sapphire (aluminum(III) oxide), interstitial iridium, charge 0, spin 1/2, about C1 symmetry, nucleus: Al with 5 O at 1.80 to 2.02 Å, 2.4 Å from the atom with the most spin; HSE06 (remark: this charge is never the stable one); net spin on the atom (in its Voronoi cell): -0.010 electrons; net s spin on the atom (in its PAW sphere): -0.002 electrons; net p spin on the atom (in its PAW sphere): -0.003 electrons; net d spin on the atom (in its PAW sphere): -0.001 electrons
cubic boron nitride, titanium substitutional on boron, q = 0, S = 1/2, near-D2d symmetry; PBEsol on HSE06 geometries; net spin on all the B atoms: 0.09 electrons; net spin on all the N atoms: 0.10 electrons; net spin on all the Ti atoms: 0.80 electrons
hafnium zirconate (HfZrO4) [Pc, monoclinic], complex of a tungsten substitutional on hafnium and a carbon substitutional on oxygen, atomically ordered alloy, global-minimum geometry for each charge state q; HSE06 (remark: it may have changed its form; not checked against measurements); change in formation energy at +2% biaxial strain in the (001) plane (charge 0): -108 meV
reaction Ru(CH2CHCHCH2)(PhEt)* + O* → Ru(PhEt)* + CH2CHCHCH2O* on Ru(10-11), PhEt: ethylbenzene; harmonic transition-state theory on rev-vdW-DF2 (remark: this method missed its lab check on barriers; an adsorbate's ring lies on the surface, and has nearly left its metal; the barrier may be far too high, as the path may not begin at the reactant's lowest pose; an earlier saddle may be higher); log10 of the forward rate constant in s⁻¹ (200 °C, per site at unit coverages): -10.7; log10 of the forward rate constant in s⁻¹ (300 °C, per site at unit coverages): -6.4; log10 of the forward rate constant in s⁻¹ (400 °C, per site at unit coverages): -3.4
amorphous 10:1:1 indium-gallium-zinc oxide, O atom (bonded to 3 In and 1 Zn; 3.37 Å from the defect) at an O vacancy (charge 0; the missing O was bonded to 3 In and 1 Zn; nearest metals In at 2.1 Å, In at 2.1 Å, Zn at 2.6 Å, In at 2.9 Å and Zn at 3.7 Å); LAK on r2SCAN geometries (remark: such values missed their lab check; a learned potential made the glass); quadrupole coupling C_Q of ¹⁷O: 2.79 MHz
cubic osmium monosilicide (OsSi) [Pm-3m, cubic], freestanding 0.42-nm-thick (111)-oriented thin film, 5 atomic layers thick, Si-terminated top and bottom, current in the [1-21] direction at 300 K; r²SCAN (remark: not checked against measurements); ballistic conductance per width (Fermi level shifted by -0.2 eV): 3.27 G₀/nm; ballistic conductance per width (Fermi level shifted by -0.1 eV): 3.68 G₀/nm; ballistic conductance per width (Fermi level shifted by +0.1 eV): 4.07 G₀/nm; ballistic conductance per width (Fermi level shifted by +0.2 eV): 3.54 G₀/nm
cubic ruthenium monosilicide (RuSi) [Pm-3m, cubic], tensile axis [100], superimposed isotropic tension held at 2 GPa, remaining stresses relaxed, with the hydrostatically expanded crystal as the stress and strain reference; r²SCAN (remark: not checked against measurements; approximate; only a few wavevectors were tested); true stress at the first instability (by a soft phonon): 27.3 GPa; engineering tensile strain at the first instability: 8.3 %
Zn_i near the a-Al2O3/a-InGaZn4O7 interface, 6.9 Å into the amorphous InGaZn4O7 from interface 2, bonded to 4 O at charge +2; HSE06 (remark: one site in one model; the defect moves or rebonds away from this site); net spin moment (charge state +2): 0.00 μB; length of the Zn atom's shortest bond, to O (charge state +2): 1.873 Å; intrinsic atomic orbital (IAO) charge of the Zn atom (charge state +2): 1.49 e
alpha-gallium mononitride, complex of interstitial hydrogen and a tin substitutional on gallium, N↑ − N↓ equivalent to 1 μB at q = +1 and 0 μB at q = 0, higher-lying local minimum at q = 0; DD-r2SCAN (remark: one charge is never the lowest (negative U)); mass-weighted displacement ΔQ between the charge states (+1/0): 2.11 amu^½ Å; largest displacement of an atom between the charge states (+1/0): 0.28 Å
cubic MgZn7Se8 [F-43m, cubic], titanium substitutional on zinc, ordered-alloy cell, site 4b, Se coordination number 4, mean interatomic distance to these Se atoms 2.47 Å; r2SCAN with HSE06 band edges (remark: such peaks were too low in GaN; this method missed its lab check on levels); emission peak if radiative (hole capture at charge 0): 1.19 eV
amorphous 1:2:1 indium-gallium-zinc oxide, O atom (bonded to 1 In, 2 Ga and 1 Zn; 3.68 Å from the defect) at interstitial H (charge -1; as H on metal; nearest metals Ga at 1.5 Å, Ga at 2.6 Å, Ga at 2.8 Å, Ga at 3.4 Å and Zn at 3.4 Å); r²SCAN (remark: not checked against measurements; a learned potential made the glass; usually not the lowest form at this charge; includes a lasting rearrangement of the glass; without the cell's charged background, about 0.2 eV higher per unit of positive charge; with the core hole its sign may differ); initial-state O 1s binding-energy shift (relative to its element's mean in the defect-free film): -0.49 eV; initial-state O 1s binding-energy shift (relative to the same atom without the defect): -0.09 eV
cubic Al8SbAs7 [F-43m, cubic], niobium substitutional on aluminum, ordered alloy, 16e Wyckoff site, 4-fold As coordination, average bond length 2.48 Å; r²SCAN (remark: the spin is unsure); unpaired electrons (charge +2): 0.0; unpaired electrons (charge +1): 1; unpaired electrons (charge 0): 2; local moment on the Nb atom (charge +1, in its PAW sphere): 0.78 μB; local moment on the Nb atom (charge 0, in its PAW sphere): 1.39 μB
amorphous InGaZnO4 with 6.9 OH per nm², O atom (in Br2HOSn; bonded to H and Sn, and to Ga of the surface) of the adsorbed product of the step O-SnBr3* + H2O → O-SnBr2(OH)* + HBr (earlier: SnBr4 binds at O-H and loses Br as HBr), coverage 0.86 per nm²; HSE06 ΔSCF on r2SCAN+rVV10 geometries (remark: its lab check passed, but had no case like this; one small patch, and a learned potential made the glass; the surface is metastable, as it has a lower form; the product may have lower forms); core-level O 1s binding energy (from the vacuum level of the adsorbate-free surface, calibrated to one measured line): 536.99 eV; core-level O 1s binding-energy shift (relative to the substrate's own line): 2.46 eV
zinc-blende SiGe [F-43m, cubic], palladium substitutional on silicon, an ordered alloy, charge +1, spin 1/2, about C3v symmetry, nucleus: Si with 4 Ge at 2.39 to 2.41 Å, 6.19 Å from the atom with the most spin, mean of 3 alike; DD-PBE0 on HSE06 geometries (remark: sensitive to the k-mesh); net spin on the atom (in its Voronoi cell): 0.033 electrons
m-zirconium(IV) oxide, complex of a missing oxygen atom and a calcium substitutional on zirconium, lowest formation energy configuration for each q; r²SCAN (remark: the supercell may bias an open shell's anisotropy; not checked against measurements); lowest principal value of the elastic dipole (positive if it expands the crystal) (charge -1, Fermi level at the valence band top): 3.7 eV; middle principal value of the elastic dipole (positive if it expands the crystal) (charge -1, Fermi level at the valence band top): 5.2 eV; highest principal value of the elastic dipole (positive if it expands the crystal) (charge -1, Fermi level at the valence band top): 10.8 eV
GaP (F-43m) with O on 1.56% of the P sites (3.9×10²⁰ cm⁻³), periodic array of neutral dopants, at the undoped r2SCAN lattice, no spin-orbit coupling; LAK on r2SCAN geometries (remark: not checked against measurements); shift of the valence band edge on doping (aligned at the host's cores): -0.031 eV; spectral weight kept by the valence band edge: 96 %; share of the valence band edge on O: 0.4 %; shift of the conduction band edge on doping (aligned at the host's cores): 0.026 eV; spectral weight kept by the conduction band edge: 97 %; share of the conduction band edge on O: 0.1 %
monoclinic HfO2 [P21/c], Ca on Hf's site next to interstitial Li, charge -1, atom: Li with 5 O at 1.89 to 2.26 Å, 1 Ca at 2.33 Å and 1 Hf at 2.63 Å, part of the defect; HSE06 ΔSCF on r2SCAN geometries (remark: such values missed their lab check, which had only other elements); core-level Li 1s binding-energy shift (relative to Li on Hf's site at charge -3): 0.90 eV
C/ZrN(100) (single adatom, bare surface); rev-vdW-DF2 (remark: the same calculation in r2SCAN+rVV10 missed its lab check on barriers; the program warned about an electronic state); hopping diffusion barrier in the easiest direction: 1.937 eV
A-lanthanum sesquioxide, complex of an yttrium substitutional on lanthanum and a germanium substitutional on lanthanum, charge 0, spin 1/2, about Cs symmetry, nucleus: Y with 7 O at 2.24 to 2.55 Å, part of the defect, 3.41 Å from the atom with the most spin; HSE06 (remark: this charge is never the stable one); net spin on the atom (in its Voronoi cell): 0.003 electrons; net d spin on the atom (in its PAW sphere): 0.003 electrons
pre-reaction complex of the gas-phase oxidative addition Mo(CO)5 + H2S → MoH(SH)(CO)5, singlet state; r2SCAN-D4//ωB97X-D3(BJ) (remark: not checked against measurements); enthalpy at 298 K relative to the separated reactants: -97.0 kJ/mol
β-Si3N4(0001) (NH2: 6.0 nm⁻², NH: 6.0 nm⁻²), gain peak (mostly the antisymmetric N-H stretch of weakly hydrogen-bonded NH2 bonded to Si) in the infrared difference spectrum (after less before, reacting groups only, field normal to the surface, 20 cm-1 line width) of the step N-H* + SiPh(OMe)3 → N-SiPh(OMe)2* + MeOH, A_cell = 1.5 nm²; r2SCAN+rVV10 (remark: such values missed their lab check in r2SCAN+rVV10; the product may have lower forms); harmonic wavenumber: 3586 cm-1
anatase TiO2 with 2 La for Ti and 1 W for Ti in 16 formula units, lowest arrangement found, stress-free, space group P1, the ideal anatase cell's axes a ≤ b; GGA-PBEsol (remark: the same calculation in PBEsol on the r2SCAN+rVV10 structure missed its lab check); optical permittivity along a: 6.18; optical permittivity along b: 6.00; optical permittivity along c: 5.57
Mo3Si [Pm-3n], Nb migration by the interstitial mechanism; r²SCAN; Bader charge of Nb (in the lowest state): 0.85 e; magnetic moment of Nb (in the lowest state): 0 μB; relaxation volume (in the lowest state): 28.0 Å³; shortest Nb-Mo distance (in the lowest state): 2.47 Å; shortest Nb-Si distance (in the lowest state): 2.77 Å
c-elemental silicon, complex of a substitutional tellurium dopant and a substitutional tin dopant, charge +1, spin 1/2, about C3v symmetry, nucleus: Si with 4 Si at 2.35 to 2.36 Å, 4.49 Å from the atom with the most spin, mean of 3 alike; PBEsol on HSE06 geometries (remark: probably depends on the cell's size; the isotropic part lacks core polarization); isotropic ²⁹Si hyperfine coupling a: -16.3 MHz; axial ²⁹Si hyperfine coupling b (A∥ = a + 2b): -0.07 MHz
Au adatom on free-standing monolayer MoSi2N4; rev-vdW-DF2 (remark: such values missed their lab check); transition level above valence band (+1/0): -0.11 eV; transition level below conduction band (+1/0): 1.88 eV; transition level relative to the vacuum level (+1/0): -5.69 eV; transition level above valence band (0/-1): 0.86 eV; transition level below conduction band (0/-1): 0.91 eV; transition level relative to the vacuum level (0/-1): -4.72 eV
reaction AlH3(N(CH3)3)* → AlH2(N(CH3)3)* + H* on Al/Rh-terminated RhAl(110) precovered with 15.8 Rh per nm², lateral cell area: 1.01 nm²; r2SCAN+rVV10//rev-vdW-DF2 (remark: the same calculation in rev-vdW-DF2 missed its lab check on clean surfaces' barriers; the clean surface's value is doubtful); energy of the transition state less that on the clean surface, both relative to the gas: -0.67 eV
Si–N bond cleavage in SiF3-NHBH2 (a cluster model of SiBN) by H3PO4 in aqueous solution, plus 3 explicit H2O, etchant conc. 1 M, proceeding associatively; r2SCAN-D4/SMD//B3LYP-D4 (remark: this method missed its lab check); Gibbs energy of the reactant complex relative to the separated reactants (25 °C): 21.8 kJ/mol; Gibbs energy of the first transition state relative to the separated reactants (Si-O forms, 25 °C): 26.6 kJ/mol; Gibbs energy of the first intermediate relative to the separated reactants (adduct, 25 °C): 6.0 kJ/mol; Gibbs energy of the second transition state relative to the separated reactants (H transfer, 25 °C): 50.1 kJ/mol; Gibbs energy of the second intermediate relative to the separated reactants (adduct, 25 °C): 27.5 kJ/mol; Gibbs energy of the product complex relative to the separated reactants (25 °C): -29.4 kJ/mol
cubic boron monoarsenide, complex of interstitial hydrogen and a carbon substitutional on arsenic, charge 0, C3v symmetry, local vibrational mode: the 2nd highest of 9, shared by the defect's H and C, 2-fold degenerate; RPBE at r2SCAN's lattice; harmonic wavenumber (64-site cell, one k-point): 790 cm-1
palladium adatom on platinum (100); transition-state theory on r2SCAN+rVV10 (remark: this method missed its lab check on barriers; the prefactor is assumed, and may be tenfold off); rate per path of exchange with a surface atom (25 °C): 11 s⁻¹; rate per path of exchange with a surface atom (100 °C): 2100 s⁻¹; rate per path of exchange with a surface atom (250 °C): 840000 s⁻¹; rate per path of exchange with a surface atom (400 °C): 2.4e+07 s⁻¹
reconstructed amorphous SiO2 with free OH after addition of HCl at 2.8 per nm², recoil ejection of H2O from the surface, H2O kicked as a whole along the outward surface normal, no covalent bonds to the surface, O 0.83 Å below the highest atom, 1.45 nm² cell, 0 K; r2SCAN molecular dynamics (remark: not checked against measurements; may be off, as the trajectory didn't conserve energy well; a learned potential made the glass); outward kinetic energy left to the H2O once it has escaped (estimated after a recoil of 1.018 eV): 0.02 eV
OsAl [Pm-3m], interstitial He, most stable site, He next to 2 Os and 4 Al, He taken from He gas; PBEsol on rescaled r2SCAN geometries (remark: not checked against measurements); solution energy (without zero-point energy): 4.85 eV; solution energy (with zero-point energy from r2SCAN): 4.95 eV
diffusion of the pair of substitutional As and a vacancy on Si sites along the Σ11 (113)[1-10] symmetric tilt grain boundary in fluorite NiSi2; GGA-PBEsol (remark: not checked against measurements); migration barrier (along [1-10]): 1.54 eV; migration barrier (along [33-2]): 2.19 eV; migration barrier in the easiest direction minus the bulk's: 0.21 eV; migration barrier in the easiest direction minus the bulk's, plus the segregation energy: -0.70 eV